With HSE06, we obtain for triclinic Fe9Al7In5 in P1 an electronic DOS in a window of about ±0.4 eV centered on the Fermi energy of 0.241 states/eV per atom, a spin polarisation in the vicinity of the Fermi level of -19.86 % and a highest spin moment of any atom of 2.817 Bohr magnetons. With r2SCAN+SOC, we obtain for the tetragonal Ta2Mo (110) surface in I4/mmm (11.3 Å thick layer) a work function of 4.7 eV.